Simulation summary

[DFT (LDA)] a bilayer of α-In2Se3 (fourfold side down) on α-In2Se3 (fourfold side up) sliding from AcBbA BcCaB to AcBbA CaAbC stacking, under a vertical pressure of 1 GPa, sites lettered from the bottom, anions in capitals (remark: not checked against measurements; a layer's own planes slip at some shifts, so it may keep its form only by symmetry): energy of a shear domain wall (Frenkel-Kontorova model) = 0.808 eV/nm, energy of a tensile domain wall (Frenkel-Kontorova model) = 1.504 eV/nm, width of a tensile domain wall (Frenkel-Kontorova model) = 4.87 nm